BaCrO4 (space group Pnma) by r2SCAN+U => magnetic moment 0.0 Bohr magnetons per atom
PuGeO4 (space group I41/a) by r2SCAN+rVV10 (remark: the magnetic order is undecided) => magnetic moment 0.0 Bohr magnetons per atom
Rb5SnO3 (space group C2/m) by r2SCAN+rVV10 => magnetic moment 0.0 Bohr magnetons per atom
Tc2AlSi (space group Fm-3m) by r²SCAN => magnetic moment 0.0 Bohr magnetons per atom
HfTi3CN3 (space group R3m) by r²SCAN => magnetic moment 0.0 Bohr magnetons per atom
MgHfN2 (space group I41/amd) by HSE => magnetic moment 0.0 Bohr magnetons per atom
La4Be2Al2O11 (space group C2) by r²SCAN => magnetic moment 0.0 Bohr magnetons per atom
Ti5Si2As2 (space group Cmce) by r²SCAN => magnetic moment 0.0 Bohr magnetons per atom
MgCdFe15Ge7O32 (space group R3m) by r2SCAN+U (remark: the magnetic order is undecided) => magnetic moment 0.0 Bohr magnetons per atom
LiMg5NbO8 (space group Immm) by HSE => magnetic moment 0.0 Bohr magnetons per atom
LiPaO3 (space group R-3m) by r2SCAN+rVV10 => magnetic moment 0.0 Bohr magnetons per atom
SrLaAlHfO6 (space group R3) by r²SCAN => magnetic moment 0.0 Bohr magnetons per atom
Ca12NiCu11As12 (space group P-62m) by HSE => magnetic moment 0.0 Bohr magnetons per atom
ScVO3 (space group Ibca) by r²SCAN (remark: the magnetic order is undecided) => magnetic moment 0.4 Bohr magnetons per atom
Hf5Zr4Pt18 (space group F-43m) by r²SCAN => magnetic moment 0.0 Bohr magnetons per atom
BN2S2OF7 (space group P21/m) by r2SCAN+rVV10 => magnetic moment 0.0 Bohr magnetons per atom
SiN2 (space group Pa-3) by r²SCAN => magnetic moment 0.0 Bohr magnetons per atom
TiV2O7 (space group Pa-3) by r²SCAN => magnetic moment 0.0 Bohr magnetons per atom
Sr2NiO4 (space group Pbam) by r²SCAN => magnetic moment 0.0 Bohr magnetons per atom
W7Rh2Ga (space group P4/mmm) by r²SCAN => magnetic moment 0.0 Bohr magnetons per atom
Nb2SiS4F3 (space group R3m) by vdW-DF3-opt2 => magnetic moment 0.0 Bohr magnetons per atom
Rb2PdGeO4 (space group P-1) by r²SCAN => magnetic moment 0.0 Bohr magnetons per atom
Y5Sb4 (space group Cmce) by r²SCAN => magnetic moment 0.3 Bohr magnetons per atom
NaTaN2 (space group P2/c) by r²SCAN => magnetic moment 0.0 Bohr magnetons per atom
Nb4Pt4In3Ga (space group P-43m) by GGA-PBEsol => magnetic moment 0.0 Bohr magnetons per atom
Ca4Ni4MnO3(PO4)(P2O7)3 (space group P1) by r2SCAN+U (remark: the magnetic order is undecided) => magnetic moment 0.0 Bohr magnetons per atom
Ni4GaAl3 (space group P4/mmm) by r²SCAN => magnetic moment 0.0 Bohr magnetons per atom
SiB6CP6 (space group R3m) by r2SCAN+rVV10 => magnetic moment 0.0 Bohr magnetons per atom
MgPt4Sn (space group I4/mmm) by GGA-PBEsol => magnetic moment 0.0 Bohr magnetons per atom
Zn3B2N4 (space group R-3m) by HSE => magnetic moment 0.0 Bohr magnetons per atom
Mn2NiPd5 (space group Cmmm) by r²SCAN => magnetic moment 1.3 Bohr magnetons per atom
WIr6 (space group P63/m) by r²SCAN => magnetic moment 0.0 Bohr magnetons per atom